First-principles data

LiCu2VSe2S2 [P2]
functional: HLE16
remark: doubtful
average high-frequency dielectric constant: 4.570
mean long-wavelength refractive index: 2.138

Sb2O5 [Fdd2], +2% (001) biaxial strain
functional: r2SCAN+D3(BJ)-ATM
average high-frequency dielectric constant: 4.063
mean long-wavelength refractive index: 2.016
observed: unstrained Sb2O5 (phase not stated): refractive index 2 (mean index)

FrK2I2Cl [Cm]
functional: PBEsol
average high-frequency dielectric constant: 2.871
mean long-wavelength refractive index: 1.694

Cs2Ga2Br5Cl [P1]
functional: PBEsol
average high-frequency dielectric constant: 3.063
mean long-wavelength refractive index: 1.750